Computed values

Task: estimate the SCAN0 result for InGa3Sb3As in Pmm2 (+1.5% uniaxial strain along [100], other dimensions held).
Answer: calculated band gap E_g 0.17 eV